Task: estimate the HSE result for Mo5Ni2 (space group No. 12).
Answer: density of states within about 0.2 eV of the Fermi energy 0.535 states/eV per atom

Task: estimate the LDA (VWN) result for Hf5Te4 (space group No. 87) (+3% shear strain between [001] and [100]).
Answer: density of states within about 0.2 eV of the Fermi energy 0.561 states/eV per atom

Task: estimate the GGA-PBEsol result for BiIn5Ni2Pd2 (space group No. 156).
Answer: density of states within about 0.2 eV of the Fermi energy 0.404 states/eV per atom

Q: What does PBEsol+SOC give for ordered HgMnSe0.5Te1.5 (space group No. 156)?
A: The density of states within about 0.2 eV of the Fermi energy is 0.102 states/eV per atom, the highest spin moment of any atom is 4.294 Bohr magnetons and the maximum absolute local orbital moment is 0.027 Bohr magnetons.

Q: What does r2SCAN+SOC give for Ga4NbZr (space group No. 191)?
A: The density of states within about 0.2 eV of the Fermi energy is 0.884 states/eV per atom.

Q: What does r²SCAN give for ordered Zr1.5Ti0.5CSn (space group No. 156) (+1.2% uniaxial strain along [11-20])?
A: The density of states within about 0.2 eV of the Fermi energy is 0.411 states/eV per atom, the strain energy is 1.427 meV/atom and the uniaxial stress (tension positive) is 2.313 GPa.

Q: What does HSEsol give for L1₂-ordered AgPt3 (+1% uniaxial strain along [110]) (remark: doubtful)?
A: The density of states within about 0.2 eV of the Fermi energy is 0.554 states/eV per atom.

Q: What does GGA-PBEsol give for TiInSn (space group Cmcm) (on the lattice of ZrInSn)?
A: The density of states within about 0.2 eV of the Fermi energy is 0.696 states/eV per atom.

Q: What does r2SCAN+D3(BJ) give for Ag6Au (space group No. 166) (at 2.5 GPa)?
A: The density of states within about 0.2 eV of the Fermi energy is 0.265 states/eV per atom.

Task: estimate the LDA result for Mo3Rh (space group No. 223).
Answer: density of states within about 0.2 eV of the Fermi energy 1.299 states/eV per atom

Task: estimate the r2SCAN+rVV10 result for Nb2PdS6 (space group No. 12) (+2% uniaxial strain along [010], other dimensions held).
Answer: density of states within about 0.2 eV of the Fermi energy 0.107 states/eV per atom

Q: What does rev-vdW-DF2 give for Hf2TaS2Se4 (space group P3m1) (+1.6% uniaxial strain along [0001])?
A: The density of states within about 0.2 eV of the Fermi energy is 0.321 states/eV per atom, the strain energy is 0.596 meV/atom and the uniaxial stress (tension positive) is 0.606 GPa.

Q: What does MGGAC give for Sn2SeTe (space group Pmn21) (on the lattice of Ge2SeTe)?
A: The density of states within about 0.2 eV of the Fermi energy is 0.040 states/eV per atom.

Task: estimate the rSCAN result for PW (space group No. 194).
Answer: density of states within about 0.2 eV of the Fermi energy 0.934 states/eV per atom and average vF 4.176 10⁵ m/s

Task: estimate the optPBE-vdW result for CoNi3Pt4 (space group No. 139) (at 3 GPa).
Answer: density of states within about 0.2 eV of the Fermi energy 1.407 states/eV per atom, spin polarization near the Fermi level -54.10 % and highest spin moment of any atom 1.836 Bohr magnetons

Q: What does WC give for CCr4NZn2 (space group No. 164)?
A: The density of states within about 0.2 eV of the Fermi energy is 0.798 states/eV per atom.

Task: estimate the OFR2 result for CrIrNiTa (space group No. 47).
Answer: density of states within about 0.2 eV of the Fermi energy 0.757 states/eV per atom, average vF 4.052 10⁵ m/s, spin polarization near the Fermi level -11.55 % and highest spin moment of any atom 1.389 Bohr magnetons

Q: What does r²SCAN give for Cu2SnZr (space group No. 194) (-2.4% biaxial strain in the (0001) plane)?
A: The density of states within about 0.2 eV of the Fermi energy is 0.149 states/eV per atom, the strain energy is 17.62 meV/atom and the average in-plane stress (tensile positive) is -6.990 GPa.

Q: What does HSE give for LaAgIn5 (space group P4/mmm) (-0.75% biaxial strain in the (001) plane)?
A: The density of states within about 0.2 eV of the Fermi energy is 0.339 states/eV per atom, the strain energy is 0.669 meV/atom and the average in-plane stress (tensile positive) is -0.609 GPa.

Q: What does r²SCAN give for Al4Au2La2PdPt (space group No. 38) (remark: doubtful)?
A: The density of states within about 0.2 eV of the Fermi energy is 0.555 states/eV per atom.

Task: estimate the r²SCAN result for Sc4Ni (space group I4/m).
Answer: density of states within about 0.2 eV of the Fermi energy 1.159 states/eV per atom

Task: estimate the r²SCAN result for S2Ta2Te4W (space group No. 156).
Answer: density of states within about 0.2 eV of the Fermi energy 0.848 states/eV per atom

Q: What does LDA give for Au4InSb3 (space group No. 65) (+1.5% biaxial strain in the (010) plane)?
A: The density of states within about 0.2 eV of the Fermi energy is 0.451 states/eV per atom.

Q: What does GGA-PBEsol give for PbSn2Te4Zn (space group No. 99)?
A: The density of states within about 0.2 eV of the Fermi energy is 0.233 states/eV per atom.